First-principles data

Si, C migration by the vacancy mechanism, diamond-cubic, on Si's site, paired with a vacancy of Si, charge 0, unpaired electrons: 2
functional: DFT-r2SCAN
remark: If the spin changes on the way, to 0 unpaired electrons, the barrier in r2SCAN could be as low as 2.46 eV; If the spin changes on the way, to 0 unpaired electrons, the barrier in HSE06 could be as low as 2.37 eV; this method missed its lab check
migration barrier in all three dimensions: 2.60 eV